Calculated properties

Q: What does revTPSS give for TiHf3Mo2C3 in P3m1 (remark: doubtful: it includes the strain energy of another functional's geometry)?
A: The energy of formation is -0.56 eV per atom.

Q: What does PET-MAD-S 1.6 (machine-learned potential) give for Hf₂AgGa in #225?
A: The energy of formation is -0.13 eV per atom.

Task: estimate the LDA result for HfZr₂Se₆ in #162 (remark: doubtful: it includes the strain energy of another functional's geometry).
Answer: energy of formation -1.33 eV per atom

Q: What does PBEsol+D3(BJ) give for Mg2Zn3HgO6 in C2?
A: The energy of formation is -1.67 eV per atom.

Q: What does PET-MAD-S 1.6 (machine-learned potential) give for Rb₂SrSn₂Se₄ in #12?
A: The energy of formation is -1.23 eV per atom.

Q: What does WC give for MgBeCu2F8 in P-1 (remark: doubtful: it includes the strain energy of another functional's geometry)?
A: The energy of formation is -2.30 eV per atom.

Task: estimate the PBEsol result for ordered Sc₀.₆In₀.₂Al₀.₂N in #160.
Answer: energy of formation -1.40 eV per atom

Q: What does LDA give for BaCdCu₂P₂ in #164?
A: The energy of formation is -0.44 eV per atom.

Task: estimate the TM result for Hg4S2SeTe in C2/m (remark: doubtful: it includes the strain energy of another functional's geometry).
Answer: energy of formation -0.05 eV per atom

Task: estimate the HSE06 result for L10 TiIr.
Answer: energy of formation -1.01 eV per atom

Task: estimate the WC result for Ti₆ZnSi in #187 (remark: doubtful: it includes the strain energy of another functional's geometry).
Answer: energy of formation -0.33 eV per atom

Q: What does vdW-DF2 give for CuCdI₃ in #12?
A: The energy of formation is -0.68 eV per atom.

Task: estimate the PBEsol result for AuCuGa₂Se₄ in #121.
Answer: energy of formation -0.35 eV per atom

Task: estimate the MACE-MPA-0+D3(BJ) (machine-learned potential) result for Al₄Se₃SCl₄ in #1.
Answer: energy of formation -1.29 eV per atom

Task: estimate the MACE-MPA-0 (machine-learned potential) result for PbSc₂GeO₆ in #146.
Answer: energy of formation -2.55 eV per atom

Task: estimate the SevenNet-l3i5 (machine-learned potential) result for NbMoRu in P4/nmm.
Answer: energy of formation -0.10 eV per atom